{"formula": "Ba2Ir", "sg": "#63", "xc": "GGA-PBE", "volume [Å3/atom]": 41.1}
{"formula": "Nb3Rh2In2", "sg": "I4/mmm", "xc": "r2SCAN+rVV10", "volume [Å3/atom]": 17.7}
{"formula": "lead silicofluoride", "sg": "#148", "xc": "r²SCAN", "net magnetic moment μ [Bohr magnetons per atom]": 0.00}
{"formula": "Ga-doped Ge (10^20.41 cm⁻³) grown at 550 °C", "xc": "HSE (25% exact exchange in Si, 33% in Ge) defect energies with mass action", "remark": "an upper limit", "log10 of the compensating charge concentration in cm⁻³": 12}
{"formula": "4H-SiC, doped with 10^17.6 cm⁻³ Al and 10^19.8 cm⁻³ Ge, grown at 1400 °C with anion share 1", "xc": "VASP (PBEsol with hybrid band edges)", "log10 p (cm^-3)": 15.69, "log10 of the compensating charge concentration in cm⁻³": 12.21, "thermodynamic supersaturation [eV]": -0.0354}
{"formula": "BaSnAs2O6", "sg": "R-3m", "xc": "r²SCAN", "mass per unit volume [g/cc]": 5.47, "signed distance to the hull of all other phases (positive above) [meV per atom]": 24, "E_coh per atom [eV per atom]": 4.72}
{"formula": "Lu2Cu7", "sg": "#12", "xc": "r²SCAN", "E_f [eV per atom]": -0.22}
{"formula": "PaIr3B2", "sg": "#191", "xc": "r²SCAN", "E_f [eV per atom]": -0.18}
{"formula": "RhGa (B2) phase at Ga richness 0.68", "xc": "Our DFT code (PBE, five facets)", "area fraction of the dominant facets [%]": 67.8, "avg. workfunction [eV]": 4.64, "work function variability [meV]": 235}
{"formula": "YRu2Ge2", "sg": "#139", "xc": "r2SCAN+rVV10", "E_f [eV per atom]": -0.71}
{"formula": "nitrogen-doped ZnSe containing 7 mol% ZnS, with a dopant concentration of 10^16.35 cm⁻³, grown at 1000 °C and anion share 0.18", "xc": "HSE (33% exact exchange) defect and phase energies in mass action", "remark": "in holes, at the solubility limit", "common logarithm of the doping limit per cubic centimetre": 16.53}
{"formula": "CoTiS2", "sg": "#164", "xc": "r²SCAN", "remark": "the magnetic order is undecided", "largest atomic magnetic moment [μB]": 0.87, "magnetic polarization J [T]": 0.12, "modulus of the electron spin polarization P(EF) [%]": 17, "FM stabilisation energy against the most favourable competing order [meV per magnetic atom]": 0.0}
{"formula": "BaWS4", "sg": "#82", "xc": "HSE", "calculated minimum direct band gap [eV]": 2.77}
{"formula": "Ba2PtAg", "sg": "#225", "xc": "r²SCAN", "calculated Eg [eV]": 0.00}
{"formula": "LuYF6", "sg": "#174", "xc": "r²SCAN", "E_f [eV per atom]": -4.42}
{"formula": "SiMe3(NCC(F)(F)F), 100 °C", "xc": "PySCF (B3LYP, small basis)", "transition-state (TS) energy for the reaction on oxide [eV]": 0.87, "reaction energy on oxide [eV]": -0.67, "common logarithm of the covered fraction of the less reactive surface": -11.8}